Crystal; Case; Functional; Remark; Stable charge across the gap of 4H-SiC [e]
an O vacancy near the interface of SiO2 on 4H-SiC(1-100); 2.0 Å into the amorphous SiO2 from interface 1, at a site bonded to 2 Si; hybrid DFT (HSE06); "one site in one model; shallow levels aren't counted; a nearby site is lower; a lower state of another sort isn't counted"; 0.00